{"formula": "Ta2CoRu5", "sg": "I4/mmm", "case": "at 1.5 GPa", "xc": "r2SCAN+SOC", "density of electronic states g(E) within roughly 0.2 eV on either side of the Fermi level [states/eV per atom]": 1.045}
{"formula": "RbLiZn3O4", "sg": "Cm", "xc": "LDA", "effective mass of electrons [m_e]": 0.27}
{"formula": "YPtAu2", "sg": "I4/mmm", "xc": "r2SCAN", "a-axis lattice constant [Å]": 4.106, "unit-cell edge length c [Å]": 8.901, "D_calc [g/cm^3]": 15.00, "mean NN distance [Å]": 2.903}
{"formula": "Sc2InAl3N6", "sg": "P3m1", "xc": "r2SCAN", "softest optical mode frequency at q = 0 (negative if unstable) [cm^-1]": 95.89, "average κ_L at 300 K [W m-1 K-1]": 9.482, "in-plane (⊥ c) lattice thermal conductivity at 300 K [W m-1 K-1]": 10.84, "average lattice thermal conductivity of the isotopically pure crystal at 300 K [W m-1 K-1]": 9.488}
{"formula": "B2AsSb", "sg": "P-4m2", "case": "shear strain of +3% between the [100] and [001] directions", "xc": "r2SCAN", "remark": "without LO-TO splitting", "ω_max(Γ) [cm^-1]": 683}
{"formula": "BaNiCu2", "sg": "R3m", "xc": "r2SCAN", "softest optical mode frequency at q = 0 (negative if unstable) [cm^-1]": 41.41}
{"formula": "Pt5Cu", "sg": "Cmmm", "xc": "HSE06", "computed energy band gap [eV]": 0.00}
{"formula": "NiPd3In4", "sg": "Im-3m", "xc": "HSE06", "density of electronic states g(E) within roughly 0.4 eV on either side of the Fermi level [states/eV per atom]": 0.325}
{"formula": "ordered Ba0.5Sr0.5F", "sg": "C2/m", "xc": "r2SCAN+SOC", "volume per atom [Å³ per atom]": 28.4}
{"formula": "HfNb2O4", "sg": "I41/amd", "case": "on the lattice of HfV2O4", "xc": "r2SCAN", "remark": "without LO-TO splitting", "ω_max(Γ) [cm^-1]": 759}
{"formula": "Hf2ZrS2Se4", "sg": "C2/m", "case": "-3% biaxial strain in the (001) plane", "xc": "HSE06+D3(BJ)", "remark": "without LO-TO splitting", "ω_max(Γ) [cm^-1]": 333}
{"formula": "ZnAlSbTe", "sg": "R3m", "xc": "LDA", "hole effective mass m_h* harmonically averaged over directions [m_e]": 0.192}
{"formula": "Ru3Al2Si", "sg": "P4/mmm", "case": "in the unit cell of Co3Al2Si", "xc": "SevenNet-0 (machine-learned potential)", "remark": "without LO-TO splitting", "ω_max(Γ) [cm^-1]": 485}
{"formula": "La4LuSc3O12", "sg": "P-1", "xc": "PET-OMAD-S+D3(BJ) (machine-learned potential)", "volume per atom [Å³ per atom]": 13.4}
{"formula": "ordered In0.25Ga0.25Al0.5N", "sg": "P-42m", "case": "at 2.5 GPa", "xc": "HSE06", "computed energy band gap [eV]": 3.22}
{"formula": "Zr3N", "sg": "R-3c", "xc": "LDA", "remark": "doubtful: it includes the strain energy of another functional's geometry", "formation energy [eV atom⁻¹]": -1.15}